DFT-HSE06 run on ordered AlAs0.5P0.5 (P-4m2) finished: computed least direct gap = 2.12 eV
DFT-HSE06 run on GaSiO3 (I41/a) finished: computed least direct gap = 4.42 eV
DFT-r2SCAN run on Ti3Co20B6 (Fm-3m) finished: density = 8.05 g/cm³, energy above competing phases = 77 meV/atom, cohesive energy = 5.29 eV/atom, states at Fermi level = 0.58 per eV per atom
r²SCAN+rVV10 run on ThSc3Sb4 (Cmmm) finished: density = 6.54 g/cm³, energy above competing phases = 16 meV/atom, cohesive energy = 4.88 eV/atom, states at Fermi level = 0.28 per eV per atom
a search for surface states (r²SCAN) run on CdZn2O3 (Cc) (remark: may differ on a face or cut of like energy) finished: computed reach of empty surface states into the gap = 0.00 eV, computed reach of filled surface states into the gap = 0.10 eV, computed part of the gap that surface states fill = 0.10 eV
DFT-r2SCAN run on Pd5GeBi (P4/mmm) finished: volume = 17 Å³ per atom
DFT-HSE06 run on perovskite CaNbO3 finished: computed band gap = 0.3 eV
DFT-r2SCAN run on ordered ZrSb0.5P0.5 (P63/mmc) finished: energy of formation = -1.3 eV per atom
r²SCAN+rVV10 run on ZnAl2Se2S2 (C2), (10-1) surface finished: surface energy = 0.8 J/m²
DFT-HSE06 run on KSmSe2 (R-3m) (remark: 4f levels left out) finished: computed band gap = 2.6 eV
DFT-r2SCAN run on wurtzite MgS (P63mc) finished: binding energy of a hydrogen-like donor = 110.3 meV, orbital radius of a hydrogen-like donor = 10.4 Å, static permittivity that screens a point charge = 6.3
band alignment (HSE06, as a correction to r²SCAN) run on YCrO3 (Pnma), (121) surface (remark: about 0.3 eV more on a face of like energy) finished: barrier for electrons from InP by HSE06 = 1.97 eV